DFT results

Q: What does r2SCAN give for TiWO5 (space group C2/m)?
A: The magnetic moment is 0.0 μB per atom.

Q: What does r²SCAN+rVV10 give for triclinic CuLiAsP3 (space group P-1, no. 2)?
A: The magnetic moment is 0.0 μB per atom.

Task: estimate the r²SCAN+rVV10 result for trigonal BeGe4Te5 (space group P3m1, no. 156).
Answer: magnetic moment 0.0 μB per atom

Task: estimate the r2SCAN result for NaZn9Ga2 (space group I41/amd).
Answer: magnetic moment 0.0 μB per atom

Task: estimate the r2SCAN result for monoclinic Y3ONS2 (space group C2/m, no. 12).
Answer: magnetic moment 0.0 μB per atom

Q: What does r2SCAN give for monoclinic TlAsS2 (space group Cc, no. 9)?
A: The magnetic moment is 0.0 μB per atom.

Q: What does r2SCAN give for monoclinic Al2Mo3Ge4 (space group C2, no. 5)?
A: The magnetic moment is 0.0 μB per atom.

Task: estimate the HSE06 result for Ti4Ni4Zn2Ge5 (space group I-4).
Answer: magnetic moment 0.0 μB per atom

Task: estimate the r2SCAN result for monoclinic Ca5Ge2N6 (space group C2/m, no. 12).
Answer: magnetic moment 0.0 μB per atom

Task: estimate the r2SCAN result for triclinic potassium orthostannate (K4SnO4) (space group P-1, no. 2).
Answer: magnetic moment 0.0 μB per atom

Q: What does r2SCAN give for orthorhombic GaSc4O (space group Cmcm, no. 63)?
A: The magnetic moment is 0.0 μB per atom.

Q: What does PBEsol give for hexagonal YLa2 (space group P6_3/mcm, no. 193)?
A: The magnetic moment is 0.0 μB per atom.

Q: What does r2SCAN give for TlSrHfTaO6 (space group P4/nmm)?
A: The magnetic moment is 0.0 μB per atom.

Q: What does r2SCAN give for rhombohedral PtNiO3 (space group R-3, no. 148)?
A: The magnetic moment is 0.0 μB per atom.

Task: estimate the r2SCAN result for rhombohedral RuBO3 (space group R-3c, no. 167).
Answer: magnetic moment 0.0 μB per atom

Task: estimate the r²SCAN+D4 result for monoclinic AlScDy2TeSe5 (space group Cm, no. 8) (remark: 4f moments left out).
Answer: magnetic moment 0.0 μB per atom

Q: What does r2SCAN give for triclinic Ni8Ca3LiO16 (space group P1, no. 1)?
A: The magnetic moment is 0.2 μB per atom.

Q: What does rev-vdW-DF2 give for rhombohedral TiScH4 (space group R-3m, no. 166)?
A: The magnetic moment is 0.0 μB per atom.

Q: What does r2SCAN give for orthorhombic Ge2Si (space group Cmcm, no. 63)?
A: The magnetic moment is 0.0 μB per atom.

Task: estimate the r2SCAN result for orthorhombic Mn2C (space group Pnnm, no. 58).
Answer: magnetic moment 1.8 μB per atom

Task: estimate the r²SCANh result for Ba2GeSb2P2 (space group I212121).
Answer: magnetic moment 0.0 μB per atom

Task: estimate the HSE06 result for cubic aluminum arsenide.
Answer: magnetic moment 0.0 μB per atom

Q: What does r²SCAN+rVV10 give for rhombohedral Ga3Ir2Ru2Hf (space group R3m, no. 160)?
A: The magnetic moment is 0.0 μB per atom.

Task: estimate the r2SCAN result for cubic AlNiMnMg (space group F-43m, no. 216).
Answer: magnetic moment 1.0 μB per atom